compound; space group; case; theory; remark; result
V_O + F near the interface of a-Al2O3 on a-In3GaZn2O8; -; at a depth of 2.2 Å in amorphous Al2O3 from interface 1; DFT-HSE06; "one site in one model; shallow levels aren't counted"; stable charge state across the a-In3GaZn2O8 band gap 1 e
molecularly adsorbed 1,3-cyclopentadiene on W(110); -; -; detailed balance with unit sticking on r2SCAN+rVV10//rev-vdW-DF2; the same calculation in rev-vdW-DF2 missed its lab check on binding energies; "log10(kd/s⁻¹) for desorption at 200 °C -13.6; log10(kd/s⁻¹) for desorption at 300 °C -8.0; log10(kd/s⁻¹) for desorption at 400 °C -4.2"
the gas-phase ion-pair formation e⁻ + GaF → Ga⁺ + F⁻ + e⁻; -; -; PBE0-D3(BJ)//ωB97X-D3(BJ); not checked against measurements; thermochemical threshold Eth(0 K) 8.65 eV
reduced-density amorphous InGaZnO4 (ρ = 5.53 g cm⁻³); -; "Ga atom (neighbours O at 1.80, 1.82 and 1.86 Å; H at 1.69 Å; nearest metal Ga at 3.15 Å; 1.69 Å from the defect) at an O vacancy holding one H (charge -1; as H on metal; the missing O was bonded to 3 In and 1 Ga; nearest metals Zn at 1.4 Å, In at 1.8 Å, In at 2.3 Å, Ga at 3.0 Å and Ga at 3.5 Å)"; LAK ΔSCF on r2SCAN geometries; "not checked against measurements; a learned potential made the glass; metals trap two of the electrons, and in HSE06 such forms are almost never as stable as charge +1; includes a lasting rearrangement of the glass; without the cell's charged background, about 0.2 eV higher per unit of positive charge"; Ga 2p core-level shift (CLS) from the mean Ga binding energy in the pristine film 0.05 eV
(0001) face of ruthenium with 25% of its hcp hollows filled by oxygen in a 2×2 superstructure; -; C atom (bonded to 2 H, C and Ru) of intact adsorbed (2,4-dimethylpentadienyl)(ethylcyclopentadienyl)ruthenium, surface coverage 0.99 nm⁻²; r2SCAN+rVV10; -; "d_C-H 1.09 Å; C–C bond length 1.42 Å; d_C-Ru 2.16 Å; vertical distance above the highest heavy atom of the adsorbate-free surface 2.1 Å"
initially bare GaAs(110), after adsorbing 1.5 Cl per nm²; -; reaction HCl(g) → Cl(surface) + 1/2 H2(g), 1.35 nm² cell; rev-vdW-DF2//r2SCAN+rVV10; r2SCAN+rVV10 missed its lab check on metals; integral reaction energy at this coverage, averaged from zero coverage -0.69 eV
a-InGaZnO (In:Ga:Zn = 1:3:2); -; O atom (bonded to 1 In and 2 Ga at 1.84 to 2.14 Å) (the lower in coupling of 2 such), melt-quench model no. 5, without defects; HSE06 on r2SCAN geometries; "such values missed their lab check; a learned potential made the glass"; ¹⁷O quadrupole coupling constant (C_Q) 6.11 MHz
CO adsorbed on Rh(111) precovered with 6.0 N per nm²; -; 1.01 nm² cell; r2SCAN+rVV10//rev-vdW-DF2; "the same calculation in rev-vdW-DF2 missed its lab check on clean surfaces; the layer has a lower arrangement that the search missed; the slab's lower magnetic state isn't used"; "adsorption energy ΔE_ads (exothermic negative) -2.04 eV; change in adsorbate binding energy from the clean surface (positive = weakened, negative = strengthened) 0.26 eV"
4H-SiC; -; (N_i + H_i) complex, 4H polytype, charge +1, spin 1/2, about Cs symmetry, nucleus: Si with 4 C at 1.84 to 1.88 Å, 2.65 Å from the atom with the most spin, mean of 2 alike; DFT-HSE06; the isotropic part lacks core polarization; "eigenvalue of A(²⁹Si) closest to zero -30.6 MHz; ²⁹Si A-tensor principal component of second-largest magnitude -31.5 MHz; largest-magnitude principal component of A(²⁹Si) -70.4 MHz"
gas-phase reaction [Cu(Me-amd)]2 → 2 Cu(Me-amd); -; Me-amd: N,N'-dimethylacetamidinato; ωB97M-V//PBE0-D3(BJ); "not checked against measurements; unsure, as CCSD(T) disagrees"; "ΔH_298K of dissociation 397.0 kJ/mol; reaction Gibbs free energy at 298 K and 1 bar 327 kJ/mol; reaction Gibbs free energy at 500 K and 1 bar 280 kJ/mol; reaction Gibbs free energy at 700 K and 1 bar 233 kJ/mol"
N on O's site in amorphous In-Ga oxide (In:Ga = 1:2); -; mean over sites, Fermi level at the conduction band minimum, against ½N2 and ½O2; HISS; "a learned potential made the glass; not checked against measurements, and a related check on crystals missed"; "ΔEf (charge +1) 6.29 eV; ΔEf (charge -1) 3.37 eV"
epsilon-CoSi; -; -; RPBE; not checked against measurements; square of the Drude plasma energy, (ħω_p)² 0.638 eV²
the gas-phase dissociative ionization e⁻ + CF3CHFCHF2 → CHF2CFCF3⁺ + H + 2 e⁻; -; parent molecule: 1,1,1,2,3,3-hexafluoropropane; ωB97M-V//ωB97X-D3(BJ); -; thermochemical threshold Eth(0 K) 13.93 eV
CaF2; Fm-3m; C on Ca's site; DFT-r2SCAN; this charge state isn't settled; "nearest-neighbour C–F distance, charge state +2 1.31 Å; C off-site displacement, q = +2 0.76 Å; nearest-neighbour C–F distance, charge state 0 1.31 Å; C off-site displacement, q = 0 1.22 Å; nearest-neighbour C–F distance, charge state -1 1.31 Å; C off-site displacement, q = -1 1.47 Å"
added K atom in a-SiOCN (11% H); -; net charge +1, mean of the cells; HSE06 on r2SCAN geometries; "not checked against measurements; the glass is a bond-switching model"; migration barrier over 10 Å from the lowest-energy site 1.09 eV
an adlayer of atomic N on Sc/Si-terminated ScSi(010) (axes c < a < b); -; 1.16 nm² cell; RPBE//rev-vdW-DF2; "not checked against measurements; lies above a mixture of thinner and denser layers in rev-vdW-DF2"; "adsorbate formation energy averaged over the layer, 3.4 nm⁻², with the chemical potential set by N2(g) -0.70 eV; adsorbate formation energy averaged over the layer, 5.2 nm⁻², with the chemical potential set by N2(g) -0.71 eV"